Calculated properties

formula, symmetry, system, functional, result
Li₂TaNbO₆, R-3, -, PBE, lowest optical phonon at the zone centre (negative if imaginary) -113.7 cm⁻¹; mean electronic relative permittivity 5.875; long-wavelength refractive index (mean over directions) 2.424; birefringence (extraordinary less ordinary index) 0.113
PtO₂, -, "two-dimensional crystal, in-plane strain: +1.6%, biaxial", rSCAN, lowest optical phonon at the zone centre (negative if imaginary) 492.1 cm⁻¹
Ag5CuSn2, Pm, -, PET-MAD-S 1.6 (machine-learned potential), lowest optical phonon at the zone centre (negative if imaginary) 60.64 cm⁻¹
InGaP₂, P3m1, under +1.5% shear between [11-20] and [1-100], CHGNet 0.3.0+D3(BJ) (machine-learned potential), lowest optical phonon at the zone centre (negative if imaginary) 19.31 cm⁻¹
NbAs, I4₁md, (001) in-plane biaxial strain of -2.4%, PBEsol, lowest optical phonon at the zone centre (negative if imaginary) 151.0 cm⁻¹
NbSSe, -, "two-dimensional crystal, in-plane strain: +1.5%, biaxial", PET-OMAD-S (machine-learned potential), lowest optical phonon at the zone centre (negative if imaginary) 158.8 cm⁻¹
trigonal Te, P3₁21, -, vdW-DF-C09, lowest optical phonon at the zone centre (negative if imaginary) 63.81 cm⁻¹
Sn₄Ge₂SeTe₅, P3m1, -, SevenNet-0 (machine-learned potential), lowest optical phonon at the zone centre (negative if imaginary) 14.93 cm⁻¹